DFT results

| formula | space group | case | theory | maximum dynamically screened moment of a d shell in the paramagnetic state [μ_B] | maximum instantaneous local moment of a d shell [μ_B] | quasiparticle mass enhancement |
|---|---|---|---|---|---|---|
| BaCoAuP | P4/nmm | (100) surface, 7.6 Å film | PBEsol+DMFT | 0.116 | 1.373 | 1.166 |